Simulation summary

r2SCAN+rVV10 gives sulfur incorporated on the selenium sublattice in antimonselite (Sb2Se3) (4c site, 3-fold coordinated by antimony, average site–Sb distance 2.76 Å) a d_min(S–Se), q = +2 of 2.29 Å and an off-center distance of the S dopant, charge state +2 of 0.84 Å.